Compound	System	Functional	W-W bond length (min) [Å]	Length of the longest tungsten–tungsten bond [Å]	min. W-C bond length (C in adsorbate) [Å]	Longest surface–adsorbate W–C bond [Å]
clean W(110) surface	surface W atom (bonded to 10 W, and to 2 C of the adsorbate; level with the adsorbate-free surface's top heavy atom; one of 2 alike) beside intact adsorbed pyrrole, surface coverage 0.88 nm⁻²	r²SCAN+rVV10	2.70	3.28	2.19	2.38